Task: estimate the LDA result for ordered MgAs0.5P3.5 (space group P1, #1) ((001) in-plane biaxial strain of +2%).
Answer: calculated smallest direct gap 0.416 eV

Q: What does TASK give for Ag2CdI4 (space group P-42m, #111)?
A: The calculated smallest direct gap is 3.198 eV.

Task: estimate the BLYP result for Sr2ZnAsBi (space group P2_1/m, #11) (fixed Sr2ZnPBi cell).
Answer: calculated smallest direct gap 0.230 eV

Task: estimate the HSE06 result for Na2SnF6 (space group P-31m, #162).
Answer: calculated smallest direct gap 7.785 eV

Q: What does r2SCAN give for SrCO3 (space group R3m, #160) ([1-100] axis strained uniaxially by -1%)?
A: The calculated smallest direct gap is 5.315 eV.

Q: What does r2SCAN give for Zn2Ga3AlO8 (space group R-3m, #166) (+3% (0001) biaxial strain, out-of-plane dimension fixed)?
A: The calculated smallest direct gap is 3.112 eV.

Q: What does HSE06 give for Zn2HgAsI3 (space group Pm, #6) ((010) in-plane biaxial strain of +0.8%)?
A: The calculated smallest direct gap is 1.573 eV, the energy relative to the unstrained cell is 0.435 meV/atom and the mean in-plane stress, positive in tension is 0.241 GPa.

Task: estimate the GW (G0W0@r²SCAN) result for beta-ZrMo2O8 (+2% axial strain along [100] at fixed cross-section).
Answer: calculated smallest direct gap 4.662 eV